Computed values

At the r²SCAN level, an O atom (bonded to 1 In and 2 Ga; 3.95 Å from the defect) at interstitial H (charge -1; as H on metal; nearest metals In at 1.8 Å, Zn at 2.7 Å, Zn at 2.7 Å, Ga at 2.9 Å and Ga at 3.3 Å) in a-InGaZnO4 at a low density of 5.24 g/cm³ (remark: not checked against measurements; a learned potential made the glass; usually not the lowest form at this charge; without the cell's charged background, about 0.2 eV higher per unit of positive charge; with the core hole its sign may differ) shows a ΔEB(O 1s, initial state) with respect to the pristine-film O average of 0.34 eV and an initial-state ΔBE(O 1s) vs. the same atom without the defect of -0.04 eV.